Simulation summary

rutile TiO2 with 1 Sn for Ti in 8 formula units, stress-free; DFT-PBEsol (remark: not checked against measurements); energy with respect to 0.875 rutile TiO2 + 0.125 rutile SnO2: 40.0 meV per formula unit